Computed values

| Formula | Symmetry | Case | Theory | Remark | Density of states within about 0.4 eV of the Fermi energy [states/eV per atom] |
|---|---|---|---|---|---|
| HfN3Zr2 | C2/m | - | rev-vdW-DF2 | - | 0.331 |
| Al2Ti | Cmcm | neutral Al vacancy defect (next to 8 Al and 4 Ti), supercell of 36 atoms | r2SCAN meta-GGA | - | 0.676 |
| V4Zn5 | I4/mmm | In substitutional on Zn (8-fold site), doped with 20% indium | DFT-LDA | doubtful: the average over energy may be far from the value at the Fermi level itself, and can even change the other way | 0.613 |
| Mo2ReS8W | Pmm2 | neutral W interstitial, supercell of 24 atoms | TPSS | doubtful: the cells may differ in a second way, such as a distortion that only some of them made, so their differences needn't come from the stated change | 0.236 |